Computed values

crystal, space group, case, theory, remark, directional harmonic mean hole mass ⟨1/m_h*⟩⁻¹ [m0]
WO3, P-421m, +1.5% biaxial strain in the (110) plane, LAK, doubtful, 1.673
SiGe, P-6m2, "+1.5% biaxial strain in the (10-10) plane, other dimensions held", DFT (PBEsol), doubtful: the gap is so narrow that the bands may be inverted, 0.152
NaCuBi2O2Se2, P-4m2, -, LAK, doubtful, 1.268
W3S2Se2Te2, P3m1, at 0.5 GPa, rev-vdW-DF2, -, 1.064
cubic silicon tetrachloride (SiCl4), I-43m, at 2 GPa, r²SCAN+D4, -, 1.506
orthorhombic lead carbonate (PbCO3), Pmmn, on the lattice of BaCO3, DFT (PBEsol), doubtful, 2.672
orthorhombic VOBr3, Aem2, -, HSE06+D3, doubtful, 2.241
BaLu2O4, Fd-3m, -, DFT (PBEsol), -, 1.372